{"compound": "Ba₂Ag₄HfZrO₈", "space_group": "P1̄, triclinic", "method": "PBE", "volume [Å³ per atom]": 19}
{"compound": "TiZrS₃Se", "space_group": "P3m1, trigonal", "system": "Lu on the Zr site, 1 in 4", "method": "rev-vdW-DF2", "remark": "doubtful", "substitution energy E_sub [eV]": 0.3}